According to r²SCAN, the (100) facet of Ga2Ni2Ca (P4/nmm, no. 129) (6.2 Å thin film) has a work function of 3.88 eV. According to PBEsol, Ta on the Fe site (TaFe) in CsCl-type AlFe (site fraction 1/16) has a density of states within about 0.4 eV of the Fermi level of 1.135 states/eV per atom, a spin polarisation near the Fermi level of -40.88 %, a net spin moment of the cell of 6.184 μB and a largest spin moment on one atom of 0.560 μB. At the vdW-DF3-opt2 level, the (001) facet of In4Ni3 (C2/m, no. 12) (14.7 Å thin film) (remark: doubtful: it includes the strain energy of another functional's geometry) shows a surface energy of 1.08 J/m2. According to HSE12, the (110) surface of IrRhZnGa (F-43m) (4.2 Å film) has a density of states within about 0.2 eV of the Fermi level of 0.296 states/eV per atom. At the r²SCAN level, Y on the Ba site (YBa) in rhombohedral BiBaO3 (site fraction 1/6) shows a lattice constant a of 6.151 Å, a lattice constant c of 15.23 Å, a mean distance from the doped site to its 3 nearest neighbours of 2.242 Å and a change in volume per atom of 0.027 %. According to HISS, the (001) facet of In2Ba4O (I4_1/amd, no. 141) (7.6 Å thin film) has a work function of 2.52 eV. According to r²SCAN, S on the Se site (SSe) (site 8 of 8) in Zn5Pb5Se8Te2 (P1, no. 1) (site fraction 1/16) has a substitution energy of -0.04 eV. At the r2SCAN+D3(BJ) level, the (11-20) facet of RuLaSbO6 (P312, no. 149) (5.3 Å thin film) (remark: doubtful: it includes the strain energy of another functional's geometry) shows a surface energy of 1.22 J/m2. According to optB88-vdW, a neutral vacant Y site (VY) in NiIrY2 (Fm-3m, no. 225) (32-atom supercell, referenced to the pure elements) (remark: doubtful: it includes the strain energy of another functional's geometry) has a defect formation energy of 3.07 eV. At the GW (G0W0@r2SCAN) level, Cd substituting for In in H2InAsO5 (P-1) (1 in 4) (remark: doubtful) shows a calculated widest gap near the Fermi level of 2.831 eV. At the HISS level, a (100) film of Fe2Pt2Ni5 (about 12 Å thick (on the ordered crystal's own axes), with Co for the outermost Ni) shows a work function of 4.43 eV. At the PBEsol level, PdW4Ta5 (P4/mmm, no. 123) shows a lowest optical phonon at the zone centre (negative if imaginary) of 41.94 cm⁻¹. According to r²SCAN, a neutral Y vacancy in L12 YPd3 (Pm-3m) (32-atom cell) has a density of states within about 0.4 eV of the Fermi level of 0.688 states/eV per atom. According to HSE06, MoV2Si (P4_2/mmc, no. 131) has a density of states within about 0.4 eV of the Fermi level of 0.456 states/eV per atom, a shear modulus (Hill average) of 129.9 GPa, a Young's modulus (Hill average) of 329.7 GPa, an elastic constant C11 of 453.4 GPa, an elastic constant C12 of 130.8 GPa and an elastic constant C13 of 132.3 GPa. According to r2SCAN-L, neutral Cu on the Pd site (CuPd) (12-fold site) in CuPd5As (P4/mmm, no. 123) (periodic cell with 28 atoms) has a density of states within about 0.4 eV of the Fermi level of 0.537 states/eV per atom. According to TM, Si on the P site (SiP) (site 2 of 4) in Al5InP4Sb2 (P1, no. 1) (site fraction 1/12) (remark: doubtful: it includes the strain energy of another functional's geometry) has a substitution energy of 1.54 eV.